Within PET-OMAD-S+D3(BJ) (machine-learned potential), Ga6Se5S [P3m1] (+2.4% uniaxial strain along [1-100]) is found to have a wavenumber of the lowest-lying optical phonon at the Brillouin zone centre (negative if imaginary) of 19.90 cm⁻¹.
Within HSE06 hybrid DFT, hexagonal WC ((11$\bar{2}$0) in-plane biaxial strain of +3%) is found to have a wavenumber of the lowest-lying optical phonon at the Brillouin zone centre (negative if imaginary) of 492.2 cm⁻¹.
Within r2SCAN meta-GGA, Re1 Rh2 [Cmcm, No. 63] is found to have a wavenumber of the lowest-lying optical phonon at the Brillouin zone centre (negative if imaginary) of 101.1 cm⁻¹.
Within PET-OMat-S (machine-learned potential), CoAlO3 [R-3] is found to have a wavenumber of the lowest-lying optical phonon at the Brillouin zone centre (negative if imaginary) of 295.8 cm⁻¹.
Within DFT (PBEsol), Mg2PN3 [Cmc21] is found to have a wavenumber of the lowest-lying optical phonon at the Brillouin zone centre (negative if imaginary) of 229.9 cm⁻¹, an average κ$_L$ at 300 K of 25.31 W/m·K and a mean phonon thermal conductivity κ$_{ph}$ at 300 K, excluding phonon-isotope scattering of 25.94 W/m·K.
Within DFT (PBEsol), P1 Sc1 Ti1 [P4/nmm, No. 129] is found to have a wavenumber of the lowest-lying optical phonon at the Brillouin zone centre (negative if imaginary) of 187.9 cm⁻¹, an ab-plane electron-phonon resistivity at 300 K of 28.67 μΩ cm, a phonon-induced electrical resistivity in the c direction at 300 K of 72.32 μΩ cm, an electron-phonon coupling constant λ of 0.436 and an electronic mean free path ℓ at 300 K of 3.558 nm.
Within DFT-LDA, Mg1 Pb1 S2 [P6$_3$mc, No. 186] is found to have a wavenumber of the lowest-lying optical phonon at the Brillouin zone centre (negative if imaginary) of 20.98 cm⁻¹.
Within r2SCAN meta-GGA, Nb3 Ta2 Ti1 [R$\bar{3}$m, No. 166] (lattice fixed to that of Ta$_2$Nb$_3$V) is found to have a wavenumber of the lowest-lying optical phonon at the Brillouin zone centre (negative if imaginary) of 103.9 cm⁻¹.
Mg3 Pb4 S7 [R$\bar{3}$m, No. 166] (+1.5% uniaxial deformation along [0001]) was studied in DFT (PBEsol), where its wavenumber of the lowest-lying optical phonon at the Brillouin zone centre (negative if imaginary) equals 31.29 cm⁻¹.
Cd2 O1 Se1 [P3m1, No. 156] (pressurized to 1 GPa) was studied in PET-MAD-S 1.6 (machine-learned potential), where its wavenumber of the lowest-lying optical phonon at the Brillouin zone centre (negative if imaginary) equals 38.91 cm⁻¹.
Ni1 O3 Si1 [R$\bar{3}$, No. 148] (-2.25% uniaxial deformation along [0001]) was studied in HSE06 hybrid DFT, where its wavenumber of the lowest-lying optical phonon at the Brillouin zone centre (negative if imaginary) equals 214.3 cm⁻¹.
Ba1 In1 Pt1 Zn1 [R3m, No. 160] was studied in HSE06 hybrid DFT, where its wavenumber of the lowest-lying optical phonon at the Brillouin zone centre (negative if imaginary) equals 58.72 cm⁻¹.